With r2SCAN+rVV10, we obtain for barium titanium antimonide (Ba4TiSb4) (space group P4_2/nmc) a dν/dP of the highest-wavenumber mode of 6.3 cm-1/GPa, a −∂ln ν/∂ln V for the topmost phonon mode of 0.82, a min. Grüneisen γ (modes ≥ 50 cm-1) of -0.4 and an incompressibility of 34 GPa.
With DFT-r2SCAN, we obtain for chalcopyrite silver aluminum selenide (space group I-42d) a fixed-lattice dE_CBM/dT at room temperature of -0.14 meV/K, a zero-point shift ΔE_CBM excluding lattice expansion of -28 meV and an electron–phonon renormalisation of the conduction band minimum at room temperature with fixed lattice parameters of -56 meV.
Calculations on electrons in HgC12N6H8Br2 (space group P-1) with HSE06 + spin-orbit coupling yield a 600 K Seebeck coefficient when doped to 1e+18 carriers per cubic centimeter of -698 μV K⁻¹, a 600 K Seebeck coefficient when doped to 1e+19 carriers per cubic centimeter of -500 μV K⁻¹, a 600 K Seebeck coefficient when doped to 1e+20 carriers per cubic centimeter of -301 μV K⁻¹ and a 600 K Seebeck coefficient when doped to 1e+21 carriers per cubic centimeter of -99 μV K⁻¹.
Calculations on holes in GeAs2 (space group Pbam) with r2SCAN + spin-orbit coupling (remark: The undoped crystal's own electrons and holes change the coefficient by 10 μV/K or more up to 10¹⁸ per cm³ at 900 K, and the second set's often at heavier doping and lower temperature too. Those values hang on the gap, and on giving electrons and holes the same relaxation time. r2SCAN usually makes a gap too narrow. HSE06 gives these bands a gap of 1.24 eV) yield a peak relaxation-time-normalized power factor at room temperature of 11 ×10¹⁰ W/(m K² s), a peak relaxation-time-normalized power factor at 600 K of 20 ×10¹⁰ W/(m K² s) and a peak relaxation-time-normalized power factor at 900 K of 26 ×10¹⁰ W/(m K² s).
With r2SCAN+rVV10, we obtain for ordered Zr0.5Ti0.5S3 (space group Pm) (600 K) a phonon frequency below which 50% of the heat is carried of 58 cm-1 and a phonon frequency below which 90% of the heat is carried of 156 cm-1.
With DFT-r2SCAN, we obtain for Nd3Sb5O12 (space group I-43m) an average vibrational frequency of the neodymium atoms of 140 cm-1, an average vibrational frequency of the antimony atoms of 164 cm-1 and an average vibrational frequency of the oxygen atoms of 395 cm-1.
Calculations on electrons in Sb2Te2S (space group R-3m) with HSE06 + spin-orbit coupling yield a (S²σ/τ)_max at room temperature subject to abs(S) ≥ 100 μV/K of 1.2 ×10¹⁰ W/(m K² s) and a (S²σ/τ)_max at T = 600 K subject to abs(S) ≥ 100 μV/K of 7.7 ×10¹⁰ W/(m K² s).
Calculations on barium lanthanum indium sulfide (Ba3LaInS6) (space group R-3c) (300 K) with r2SCAN+rVV10 yield a 3rd-order/2nd-order force ratio in percent for thermal displacements with classical statistics of 18, a Γ_4ph as a percentage of Γ_total for heat-carrying phonons of 4 and a 100 × κ_C/(κ_P + κ_C) of 12.